First-principles data

We ran r²SCAN on the (100) face of ScPtBi in F4̄3m, cubic (half a plane of Pt termination above ScBi) and found that its surface energy per unit area is 1.2 J/m2. When the (101) face of C₂H₃CuN₄S in P2₁/c, monoclinic (H (out of NH) termination above H (out of NH), C (out of CHS), HS (out of CHS), N (out of NH), CuCN, N, N (out of NH) and NH) is calculated with r2SCAN+rVV10, the surface energy per unit area is 0.2 J/m2.